We ran DFT (r2SCAN) on PbSb2O6-type SrSb2O6 [P-31m] and found that its bulk over shear modulus is 2.03, its longitudinal sound speed is 5.58 km/s, its transverse sound speed is 3.04 km/s, its mean sound speed is 3.40 km/s, its Debye temperature is 414 K and its minimum lattice thermal conductivity is 1.1 W/(m K). We ran DFT (r2SCAN) on RhPt6In [C2/m, no. 12] and found that its sizes of spin moments (with spin-orbit coupling, Rh) is 0.63 μB, its sizes of spin moments (with spin-orbit coupling, Pt) is 0.11 μB and its net spin moment (with spin-orbit coupling) is 1.21 μB per formula unit.